Simulation summary

Task: estimate the DFT (r2SCAN) result for ZnPtMgY [F-43m].
Answer: DOS at E_F 0.50 per eV per atom

Task: estimate the DFT (r2SCAN) result for TaPt3 [Pmmn].
Answer: DOS at E_F 0.50 per eV per atom

Q: What does DFT (r2SCAN) give for Y2CuAu3Ge4 [P-4m2]?
A: The DOS at E_F is 0.31 per eV per atom.

Q: What does DFT (r2SCAN) give for BaPdZrS3 [P21/m]?
A: The DOS at E_F is 0.037 per eV per atom.

Task: estimate the DFT (r2SCAN) result for La5Ir2Sn [I4/mcm].
Answer: DOS at E_F 0.89 per eV per atom

Q: What does DFT (r2SCAN) give for Ir2Ni [Cm]?
A: The DOS at E_F is 1.07 per eV per atom.

Q: What does DFT (r2SCAN) give for Al7AuBa2 [P-4m2]?
A: The DOS at E_F is 0.36 per eV per atom.

Task: estimate the DFT (r2SCAN) result for Cu4Pt7Ni [P-3m1].
Answer: DOS at E_F 0.60 per eV per atom

Q: What does DFT (r2SCAN) give for YAgAu [Cmcm]?
A: The DOS at E_F is 0.36 per eV per atom.

Task: estimate the DFT (r2SCAN) result for Ni3Y2Ge [R-3m].
Answer: DOS at E_F 0.55 per eV per atom

Task: estimate the DFT (r2SCAN) result for ZnCu2Ba3 [P4/mmm].
Answer: DOS at E_F 0.95 per eV per atom

Task: estimate the r²SCAN+rVV10 result for MnTlGeSe3 [P21/m].
Answer: DOS at E_F 0.33 per eV per atom

Q: What does DFT (r2SCAN) give for Cu5MgSc4 [P4/mmm]?
A: The DOS at E_F is 0.62 per eV per atom.

Task: estimate the DFT (r2SCAN) result for Hf3Fe4Al [P4/mmm].
Answer: DOS at E_F 0.32 per eV per atom

Q: What does DFT (r2SCAN) give for Al3FeSr [Pm-3m]?
A: The DOS at E_F is 0.20 per eV per atom.

Task: estimate the DFT (r2SCAN) result for Ga4Mo [Im-3m].
Answer: DOS at E_F 0.042 per eV per atom

Task: estimate the DFT (r2SCAN) result for In5CuSc6 [Cmmm].
Answer: DOS at E_F 0.53 per eV per atom

Q: What does DFT (r2SCAN) give for Mo3Ta3N4 [P4mm]?
A: The DOS at E_F is 0.30 per eV per atom.

Task: estimate the DFT (r2SCAN) result for Mg2Ni5P3 [Cmc21].
Answer: DOS at E_F 0.51 per eV per atom

Q: What does DFT (r2SCAN) give for Al2ZnTi9 [P4/mmm]?
A: The DOS at E_F is 0.89 per eV per atom.

Q: What does DFT (r2SCAN) give for Hf2ZrGa2 [P4/mbm]?
A: The DOS at E_F is 0.69 per eV per atom.

Q: What does DFT (r2SCAN) give for FeScB2 [Pnma]?
A: The DOS at E_F is 0.18 per eV per atom.

Q: What does DFT (r2SCAN) give for ZnPtMg [Amm2]?
A: The DOS at E_F is 0.24 per eV per atom.

Task: estimate the DFT (r2SCAN) result for Ag2CuPt [Pmm2].
Answer: DOS at E_F 0.29 per eV per atom

Q: What does DFT (r2SCAN) give for AlGaRh2Ni2Ti2 [P-4m2]?
A: The DOS at E_F is 0.28 per eV per atom.

Q: What does DFT (r2SCAN) give for Th4P3S [R-3m]?
A: The DOS at E_F is 0.61 per eV per atom.

Task: estimate the DFT (r2SCAN) result for AuCa2Ba [Immm].
Answer: DOS at E_F 0.82 per eV per atom

Q: What does DFT (r2SCAN) give for SnNiS [Pca21]?
A: The DOS at E_F is 0.099 per eV per atom.

Task: estimate the DFT (r2SCAN) result for AuPdYLa [Amm2].
Answer: DOS at E_F 0.64 per eV per atom

Q: What does DFT (r2SCAN) give for GaNiLa4 [P21/m]?
A: The DOS at E_F is 0.73 per eV per atom.

Q: What does DFT (r2SCAN) give for Cu6ScSi2 [P4/mmm]?
A: The DOS at E_F is 0.33 per eV per atom.

Q: What does DFT (r2SCAN) give for Au4Pd3Y [I4/mmm]?
A: The DOS at E_F is 0.50 per eV per atom.